Simulation summary

trigonal Sn2SSe3 in #156 | r2SCAN+D3(BJ)+SOC (remark: doubtful: it includes the strain energy of another functional's geometry) | formation enthalpy: -0.46 eV per atom